EAM (force field) gives the (110) surface of face-centered cubic Pt (film thickness 9.7 Å) a surface energy γ of 1.8 J m-2. Measurements on Pt (Fm-3m) find a mean surface energy of 2.28 J/m² (polycrystal).
PBEsol gives monoclinic IrSi₂Ti in P2₁/m a lattice parameter along the a axis of 4.643 Å, a b of 3.988 Å, a unit-cell parameter c of 6.103 Å, a density of 8.829 g/cm^3, a mean NN distance of 2.426 Å and a cell angle beta (conventional cell) of 99.47 degrees.
PBE+D3 predicts that the (112̄0) surface of rhombohedral BiNaS₂ in R3̄m (film thickness 6.0 Å) has an E_vac − E_CBM of 3.8 eV.
LDA predicts that the (100) surface of orthorhombic As₂MoNb in Imm2 (film thickness 6.7 Å) has a mean density of states in a window of roughly ±0.2 eV centred on EF of 0.891 states/eV per atom.
PBE gives a free-standing 2D crystal of HfSSe₂Sn₂Te₃ (remark: doubtful: it includes the strain energy of another functional's geometry) an alloy formation energy referenced to the corresponding HfSn₂SSe₅ and HfSn₂STe₅ sheets of 24.27 meV/atom.
HSE06 gives cubic Au₄Ge₃Sc₄Sn in P4̄3m (remark: doubtful: it includes the strain energy of another functional's geometry) a mixing enthalpy with respect to F4̄3m ScAuSn and F4̄3m ScAuGe of 12.09 meV/atom.
LDA gives the (100) surface of orthorhombic HgMg₂ in Pnma (film thickness 12.2 Å) a mean density of states in a window of roughly ±0.2 eV centred on EF of 0.296 states/eV per atom.
r2SCAN+D3(BJ) gives a free-standing 2D crystal of trigonal ordered Ta₀.₇₅Nb₀.₂₅S₂ in P3̄m1 (N = 2 layers) an energy of cleavage of 0.5 J m-2.
r2SCAN predicts that tetragonal BiLuO₈V₂ in I4̄ has a calculated VBM–CBM gap of 2.6 eV.
r2SCAN gives orthorhombic CN₃Ta₂W₂ in Imm2 a calculated VBM–CBM gap of 0.0 eV.
PBEsol gives MgZnSe2 in R3m a softest optical mode frequency at q = 0 (negative if unstable) of 50.72 1/cm.
PBE+U predicts that the (10-10) surface of wurtzite ZnSe in P63mc (3.4 Å film) has a VBM depth below vacuum of 5.9 eV. Experimentally, ZnSe (phase not stated) has an ionisation energy of 6.82 eV (photothreshold).
PBEsol gives the (110) surface of tetragonal Al₂NiRh in P4/mmm (film thickness 8.4 Å) a calculated VBM–CBM gap of 0.0 eV.
r2SCAN predicts that the (100) surface of orthorhombic AgCa in Cmcm (film thickness 8.2 Å) has a work function φ of 2.9 eV.
r2SCAN predicts that triclinic ordered ZrSe₀.₇₅S₁.₂₅ in P1 has a conduction-band effective mass of 0.76 m0.
HSE03 gives rhombohedral AlB₂InO₆ in R3̄ a calculated VBM–CBM gap of 5.8 eV.